{"formula": "CuCeGe", "sg": "#194", "case": "(112̄4) surface", "xc": "DFT (r2SCAN)", "surface formation energy [J/m^2]": 1.22}
{"formula": "TaSr₂Na₃O₆", "sg": "#12", "xc": "DD-RSH-CAM with spin-orbit coupling", "theoretical bandgap energy [eV]": 7.12}
{"formula": "BiGa2S4", "sg": "P4/nnc", "case": "Cr on Bi's site", "xc": "the study of a defect (r2SCAN, against HSE06's band edges)", "defect formation energy at mid-gap under the most favorable growth conditions [eV]": 1.17}
{"formula": "Hf₃Se", "sg": "#63", "case": "(130) surface", "xc": "DFT (r2SCAN)", "surface formation energy [J/m^2]": 1.50}
{"formula": "TiZr₂Si₂", "sg": "#127", "xc": "DFT (r2SCAN)", "site magnetic moment (max.) [Bohr magnetons]": 0.78, "magnetization [T]": 0.00, "absolute value of the spin polarization at E_F [%]": 0.00, "energy of the lowest non-ferromagnetic order relative to the ferromagnetic state [meV per magnetic atom]": -31}
{"formula": "ZrY₄N₅", "sg": "#87", "case": "(001) surface", "xc": "RPBE", "remark": "on (001), N next to Y, H to N", "E_ads(dissociated NH₃, adjacent fragments, RPBE) [eV]": -0.42}
{"formula": "Hf₄AlN₃", "sg": "#194", "xc": "DFT (r2SCAN)", "Wulff shape elongation": 1.21, "particle flatness (Wulff model)": 1, "Wulff area fraction of the main facet family [%]": 51, "average surface energy of the equilibrium crystal shape [J/m^2]": 2.03, "formation energy of a 5 nm nanoparticle [eV per atom]": -1.320, "Wulff shape sphericity Ψ": 0.94}
{"formula": "BeCo₂", "sg": "#139", "case": "(001) surface", "xc": "DFT (r2SCAN)", "surface formation energy [J/m^2]": 2.33}
{"formula": "In₄Sc₂O₉", "sg": "#165", "xc": "G0W0 with the Bethe-Salpeter equation (from r2SCAN)", "remark": "estimated for the indirect exciton, with the direct one at 4.26 eV", "theoretical optical band gap (G0W0-BSE) [eV]": 4.13}
{"formula": "Cu₂SrGeS₄", "sg": "#154", "case": "gap: HSE06, wavelength: 589, thickness: 500", "xc": "r2SCAN with independent particles and HSE06's gap, where absorption reaches 1 per μm", "remark": "by direct transitions alone, 0.07 eV above the indirect gap", "absorption onset (α = 1 μm⁻¹) [eV]": 2.56}
{"formula": "MnHf7Zr8O32", "sg": "Fmm2", "xc": "DFT (r2SCAN)", "remark": "the magnetic order is undecided", "site magnetic moment (max.) [Bohr magnetons]": 2.54, "magnetization [T]": 0.06, "energy of the lowest non-ferromagnetic order relative to the ferromagnetic state [meV per magnetic atom]": 0.0}
{"formula": "Bi2ZnO4", "sg": "P4/ncc", "case": "(100) surface", "xc": "DFT (r2SCAN)", "surface formation energy [J/m^2]": 0.10}
{"formula": "Hg16Cd16O31Se", "sg": "Cm", "xc": "r2SCANh", "mean atomic volume [Å3/atom]": 16.4}
{"formula": "eta-Mn₃N₂", "case": "(114) surface", "xc": "DFT (r2SCAN)", "surface formation energy [J/m^2]": 1.66}
{"formula": "La₃PBr₃", "sg": "#214", "case": "(310) surface", "xc": "DFT (r2SCAN)", "work function φ [eV]": 2.44}
{"formula": "AlFeGe", "sg": "#107", "xc": "DFT (r2SCAN)", "mean E_vac for a set of vacancies [eV]": 0.53}
{"formula": "wolframite-type MoMnO₄", "xc": "hybrid DFT (HSE06)", "theoretical minimum vertical gap between the valence and conduction bands [eV]": 2.24, "theoretical E_gap with SO coupling [eV]": 2.15}
{"formula": "Nd₄Sb₃", "sg": "#220", "xc": "r2SCAN+rVV10", "mass density [g/cm³]": 7.39, "ΔE vs. competing phases [meV atom⁻¹]": 9, "electronic density of states at the Fermi level N(E_F) [per eV per atom]": 0.99}
{"formula": "RbBC₄N₄", "sg": "#88", "xc": "r2SCAN+rVV10", "E_f [eV per atom]": 0.15}
{"formula": "TaInO₄", "sg": "#65", "xc": "DFT (r2SCAN)", "magnetic moment [μ_B/atom]": 0.00}
{"formula": "TaCuRb₂Se₄", "sg": "#70", "xc": "r2SCAN+rVV10", "modulus of rigidity (G) [GPa]": 9, "Young's modulus (Y) [GPa]": 25}
{"formula": "Zn3Al2S6", "sg": "R3", "xc": "hybrid DFT (HSE06)", "theoretical bandgap energy [eV]": 3.85}
{"formula": "Ba2Ge", "sg": "Pnma", "case": "(001) surface", "xc": "DFT (r2SCAN)", "ionization potential (IP) [eV]": 1.99}
{"formula": "Rh₇BiBa₈F₄₀", "sg": "#2", "case": "(121) surface", "xc": "DFT (r2SCAN)", "remark": "may be polar", "surface formation energy [J/m^2]": 0.70}